DFT results

W dopant at a symmetric tilt grain boundary in bcc Mo (Σ17, boundary plane (530), rotation axis [001]), GB solute coverage = 1.15 atoms nm⁻² by DFT (PBEsol) (remark: the same calculation in r2SCAN missed its lab check; the solute's site lies off the boundary plane) -> segregation energy from its most stable site in bulk Mo (negative if bound) (most stable site) 0.03 eV